With MACE-MPA-0 (machine-learned potential), we obtain for cubic ZnNiRhZr (F-43m) a lowest optical-branch frequency at the BZ center (negative for an imaginary mode) of 135.7 cm-1.
Calculations on stannite-type SnZnCu2Se4 with GAM yield a lowest optical-branch frequency at the BZ center (negative for an imaginary mode) of 52.44 cm-1.
Calculations on cubic Y4O (Pm-3m) with LDA yield a lowest optical-branch frequency at the BZ center (negative for an imaginary mode) of 146.1 cm-1.
Calculations on monoclinic NbS2Cl2 (C2/m) with rVV10 yield a lowest optical-branch frequency at the BZ center (negative for an imaginary mode) of 88.68 cm-1.
With r²SCAN, we obtain for tetragonal CuRhZn4 (I4/mmm) a lowest optical-branch frequency at the BZ center (negative for an imaginary mode) of 57.09 cm-1.
Calculations on Mg2BeZnSe4 (I-42m) with HSE06 yield a lowest optical-branch frequency at the BZ center (negative for an imaginary mode) of 84.65 cm-1.
With PBEsol, we obtain for tetragonal TaBiO4 (I4_1/a) a lowest optical-branch frequency at the BZ center (negative for an imaginary mode) of 50.44 cm-1, an average ε∞ of 6.051, an isotropically averaged refractive index n(λ → ∞) of 2.460 and a double refraction (ne − no) of -0.105.
Calculations on tetragonal Al5CoY (P4/mmm) (uniaxial [100] strain of +2%) with r²SCAN yield a lowest optical-branch frequency at the BZ center (negative for an imaginary mode) of 155.4 cm-1.
Calculations on cubic PtPdTi6 (Pm-3) ((110)-plane biaxial strain: +1.5%) with EAM (force field) yield a lowest optical-branch frequency at the BZ center (negative for an imaginary mode) of 72.03 cm-1.
With HSE06, we obtain for monoclinic CdK2Br2Cl2 (C2/m) ((001)-plane biaxial strain: -2.25%) a lowest optical-branch frequency at the BZ center (negative for an imaginary mode) of 50.00 cm-1.
Calculations on rhombohedral V2WS6 (R-3) with r2SCAN+rVV10 yield a lowest optical-branch frequency at the BZ center (negative for an imaginary mode) of 15.69 cm-1.
With r²SCAN, we obtain for cubic SnMoO4 (P2_13) ((001)-plane biaxial strain: -1.5%) a lowest optical-branch frequency at the BZ center (negative for an imaginary mode) of 53.78 cm-1, an average ε∞ of 4.459 and an isotropically averaged refractive index n(λ → ∞) of 2.111.
With MACE-MPA-0 (machine-learned potential), we obtain for Zn3CdO4 (Pmmm) a lowest optical-branch frequency at the BZ center (negative for an imaginary mode) of -133.7 cm-1.
With PBEsol, we obtain for SrThBr6 (R-3) a lowest optical-branch frequency at the BZ center (negative for an imaginary mode) of 33.12 cm-1, an average ε∞ of 3.463, an isotropically averaged refractive index n(λ → ∞) of 1.861 and a double refraction (ne − no) of 0.008.
With rVV10, we obtain for Hf2Se3Te (Cm) (at 8 GPa) a lowest optical-branch frequency at the BZ center (negative for an imaginary mode) of 62.60 cm-1.
Calculations on orthorhombic PdF4 (Fdd2) (+2.4% (001) biaxial strain, out-of-plane dimension fixed) with PBEsol yield a lowest optical-branch frequency at the BZ center (negative for an imaginary mode) of 50.74 cm-1.